At the r2SCAN meta-GGA level, Ru solute at the Σ9(221)[1-10] STGB in fcc Ir (one impurity atom per 0.89 nm²) (remark: this method missed its lab check) shows an E_seg,min (from a bulk Ir substitutional site, negative if bound) of -0.06 eV.

At the RPBE level, nickel at the coincidence-lattice interface of iridium (111) with the tantalum-terminated (0001) face of WC-type TaN (one impurity atom per 1.02 nm², near-coincidence match of 16:13 surface cells, in-plane rotation 13.9°, misfit accommodated by straining TaN 2.7% and 2.7%) (remark: not checked against measurements; an idealized interface, with no sites tried inside the TaN) shows an E_seg,min (from a bulk Ir substitutional site, negative if bound) of -0.28 eV.